Simulation summary

formula; case; functional; remark; result
NH₂* → NH* + H* on Al/Cu-terminated θ-CuAl₂(101); -; harmonic transition-state theory on rev-vdW-DF2; this method missed its lab check on barriers; "200 °C forward rate constant, log10(k/s⁻¹) 0.3; 300 °C forward rate constant, log10(k/s⁻¹) 2.5; 400 °C forward rate constant, log10(k/s⁻¹) 4.1; log10 of the backward rate constant in site⁻¹ s⁻¹ at 300 °C and unit coverages 1.8"
oxidation of the Ge–Ge bond in the Ge model cluster Ge(GeH₃)(OH)F-GeH₃ by aqueous H₂O₂; stepwise oxidation mechanism, 3 additional explicit waters, etchant concentration 1 mol/L; ωB97M-V/C-PCM//B3LYP-D4; "this method missed its lab check; the change with temperature is unreliable; ωB97M-V's barriers for Ge and SiGe are far above those from measured etch rates"; common logarithm of the transition-state theory (TST) rate per bond per second in 1 molar etchant at 80 °C -5.4
amorphous InGaZnO4; reaction Zn-O + NH3 → Zn-NH2 + H-O of one molecule with one Zn-O bond, at one 1.95 Å bond picked for a low transition state and for a low product, with the attacked Zn bonded to 4 O, and the leaving O to 2 Zn, 1 Ga and 1 In at angles of 90°, 104° and 157° to the bond; r2SCAN+rVV10; "barely checked against measurements; a learned potential made the glass; other bonds change too; probably about 0.2 eV too low, to judge by coupled cluster on molecules; the search is unsure in glasses with a metal; includes the molecule's move from another atom, where it may react more easily; the attacked bond doesn't fully break; a higher saddle may lie on the way"; activation barrier ΔE‡ referenced to the molecule's most stable precursor state at the bond 0.84 eV
2×1-reconstructed Si(100) surface with each dimer atom capped by a single hydrogen atom; reaction Si-H* + GeBr4 → Si-GeBr3* + HBr (ligand exchange on a hydrogen-ended surface), cell area 1.18 nm²; transition-state theory on rev-vdW-DF2//r2SCAN+rVV10; not checked against measurements; "log10 of the first-order rate constant in s⁻¹ for barrier crossing from the adsorbed state at 300 °C 2.0; log10 of the first-order rate constant in s⁻¹ for barrier crossing from the adsorbed state at 400 °C 3.7"